DFT results

## Rb2AuCl (space group Cmcm)
hybrid DFT (HSE06) results
lowest zone-center optical phonon frequency (negative if imaginary): 24.72 cm^-1

## Al3P2Sb (space group P3m1, no. 156), -1.6% uniaxial strain along [11-20]
DFT (r2SCAN) results
lowest zone-center optical phonon frequency (negative if imaginary): 65.30 cm^-1
average lattice thermal conductivity at room temperature: 34.31 W/mK
lattice contribution to the thermal conductivity normal to the c axis at room temperature: 42.03 W/mK
c-axis lattice thermal conductivity at room temperature: 18.88 W/mK
orientation-averaged phonon thermal conductivity at room temperature for isotopically pure material: 34.81 W/mK